First-principles data

* AlH2(N(CH3)2) adsorption on Al-terminated Ni2Al3(10-11): detailed balance with unit sticking on RPBE//rev-vdW-DF2 (remark: the same calculation in rev-vdW-DF2 missed its lab check on binding energies) log10 of the desorption rate constant in s⁻¹ at 200 °C -0.5, log10 of the desorption rate constant in s⁻¹ at 300 °C 2.7, log10 of the desorption rate constant in s⁻¹ at 400 °C 4.9
* zinc-blende Si0.5Ge0.5 in #216, zinc on the silicon site, an ordered alloy, charge 0, spin 1, about C3v symmetry, nucleus: Si with 4 Ge at 2.40 Å, 6.04 Å from the atom with the most spin, mean of 6 alike: r2SCAN on HSE06 geometries (remark: probably depends on the cell's size; the isotropic part lacks core polarization) isotropic hyperfine interaction with the ²⁹Si nucleus -2.17 MHz, anisotropic ²⁹Si hyperfine constant b (A∥ = a + 2b) -1.04 MHz
* non-crystalline Ga-Zn oxide of metal composition Ga:Zn = 1:1, Ga atom (neighbours O at 1.83, 1.86, 1.86 and 1.87 Å; nearest metal Ga at 2.91 Å; 2.4 Å from the defect) at interstitial H (charge +1; as a hydroxyl; nearest metals Ga at 2.4 Å, Zn at 2.4 Å, Ga at 2.7 Å, Ga at 2.7 Å and Zn at 2.9 Å): r2SCAN ΔSCF (remark: not checked against measurements; a learned potential made the glass; includes a lasting rearrangement of the glass; without the cell's charged background, about 0.2 eV higher per unit of positive charge) Ga 2p binding energy relative to the average for gallium in the defect-free film 0.50 eV
* amorphous phase of Al3O3N, one Ne atom, at one cell's bottleneck, in a ring of 5 Al, 1 N and 4 O atoms, centred 1.8 Å from the nearest atom of the undisturbed glass, closest contact Ne to O 2.22 Å: r2SCAN on r2SCAN+rVV10 geometries (remark: not checked against measurements; a learned potential made the glass; bonds of the glass change) permeation activation energy EP (maximum along the most favorable pathway through the glass, measured from the free gas) 2.30 eV, overall diffusion barrier along the optimal minimum-energy path (MEP) through the glass, referenced to the lowest-energy site 1.33 eV
* β-Ga2O3 in C2/m, S on O's site, on the O site with 3 Ga neighbours at a mean 1.91 Å, net spin 0 μB at charge +2 and 1 μB at charge +1: r2SCAN (remark: one charge is never the lowest (negative U)) ΔQ (+2/+1) 5.25 amu^½ Å, peak atomic displacement for the +2/+1 charge-state pair 0.77 Å
* Ru substituting for Al at the (211) twin boundary in θ-CuAl2, 1.36 solute atoms per nm²: PBEsol + Landauer transport (remark: the same calculation in r2SCAN missed its lab check on pure metals' clean boundaries; may include another fault beside the boundary; may not be converged) solute-induced increase in specific grain boundary resistance 0.166 fΩ m², RA product 1.03 fΩ m², mean reflection coefficient for electrons 50.5 %, Landauer G/A 0.4888 ×10¹⁵ S/m²
* V_Si near the interface of SiO2 on a strain-relaxed Si0.25Ge0.75(001) substrate, 0.2 Å from interface 1 in a-SiO2, coordinated by 2 O and 2 Si: HSE06 (remark: one site in one model; one charge is only metastable; the defect moves or rebonds away from this site; includes a wider rearrangement of the stack; this method missed its lab check) (0/-1) charge transition level above the VBM of Si0.25Ge0.75 0.98 eV, trap level (0/-1) below EC of Si0.25Ge0.75 -0.15 eV, E(0/-1) − EV, with EV of amorphous SiO2 5.33 eV, EC − Et (0/-1, a-SiO2) 2.14 eV
* gas-phase dissociation TaCl4(hfac)⁺ → TaCl3(hfac) + Cl⁺, hfac: hexafluoroacetylacetonato: ωB97M-V//ωB97X-D3(BJ) (remark: not checked against measurements) energy change on dissociation at 0 K 6.49 eV
* H split-off from the Ru(C6H6)(chd) adsorbate, leaving Ru(cyclo[CCHCHCHCHCH])(chd)* and H*, on Ru(0001) precoated with 7.5 CO per square nanometre, 1.59 nm² cell, chd: 1,3-cyclohexadiene: rev-vdW-DF2 (remark: this method missed its lab check on clean surfaces' barriers; the clean surface's cell may differ in width) transition-state destabilisation relative to the clean surface, both energies referenced to the gas (positive = less stable) 0.09 eV
* bare monoclinic ZrO2(001), etch step CF4(g) → CF3 (on 1 O and 1 Zr) + F (on 2 Zr) (CF4 breaking its C-F bond), 1.07 nm² cell: rev-vdW-DF2//r2SCAN+rVV10 (remark: not checked against measurements; the surface is metastable, as it has a lower form) adsorption energy of the pre-reaction complex (negative if exothermic) -0.23 eV, product energy minus the sum of the isolated reactant energies -2.83 eV
* reaction Hf(CH3)Cp2* → Hf(CH3)(Cp)* + (Cp)* on Si-terminated HfSi(210) (axes b < c < a): harmonic transition-state theory on r2SCAN+rVV10//rev-vdW-DF2 (remark: the same calculation in rev-vdW-DF2 missed its lab check on barriers) base-10 logarithm of the forward reaction rate constant in s⁻¹ at 200 °C 9.4, base-10 logarithm of the forward reaction rate constant in s⁻¹ at 300 °C 10.0, base-10 logarithm of the forward reaction rate constant in s⁻¹ at 400 °C 10.4, log10 of the reverse rate constant in s⁻¹ at 300 °C, per site at unit coverages 5.8
* TiAl in P4/mmm, interstitial He, another low site, He next to 2 Ti and 2 Al, 1.57 Å from the nearest ideal Ti site: r2SCAN (remark: run without spin, though r2SCAN would give the crystal moments; rough, from a coarse k-mesh) V_rel 8.6 Å³
* fluorinated monoclinic HfO2(-111) at a coverage of 18.3 F nm⁻², one impact of a neutral 25 eV Ne atom, θ = 0° from the surface normal, impact parameter b = 1.14 Å (F, height 1.0 Å) and 1.30 Å (Hf, depth 0.5 Å), T_slab = 0 K, depth = 0 at the topmost host atom, negative above: r2SCAN molecular dynamics (remark: one trajectory, not a mean) projectile depth d(t = 31.8 fs) 0.12 Å, projectile depth d(t = 65.4 fs) 1.11 Å, projectile depth d(t = 107.3 fs) 2.19 Å, projectile depth d(t = 149 fs) 2.33 Å, projectile depth d(t = 223.6 fs) 1.81 Å
* fluorinated ZnO(10-10) (wurtzite) with F at 11.9 per nm², surface O atom (bonded to 4 Zn; 1.6 Å below the adsorbate-free surface's top heavy atom) beside intact adsorbed EtSH, surface concentration Γ = 0.75 nm⁻²: PBEsol ΔSCF on r2SCAN+rVV10 geometries (remark: its lab check passed, but had no case like this; the surface is metastable, as it has a lower form; a bond of the surface opens) O 1s binding energy (referenced to the vacuum level of the adsorbate-free surface, calibrated to one measured line) 537.30 eV, O 1s BE shift from the substrate signal 0.11 eV
* reactant complex of the gas-phase oxidative addition Cu(acac) + HCl → CuH(acac)Cl, singlet; acac: acetylacetonate: ωB97M-V//ωB97X-D3(BJ) (remark: not checked against measurements) ΔH_298 with respect to the isolated reactants -51.2 kJ/mol
* LaCl3 bulk in P63/m, etch reaction LaCl3(s) + SMe2(g) → LaCl3(SMe2)(g): RPBE//r2SCAN+rVV10 (remark: only r2SCAN+rVV10 has a lab check's verdict) net reaction energy per atom removed 0.81 eV